Calculated properties

## orthorhombic Sb2S3, Pd_i
hybrid DFT (HSE06) results
nearest-neighbour Pd–S distance, charge state +4: 2.42 Å
nearest-neighbour Pd–S distance, charge state +2: 2.37 Å
nearest-neighbour Pd–S distance, charge state 0: 2.22 Å
nearest-neighbour Pd–S distance, charge state -2: 2.44 Å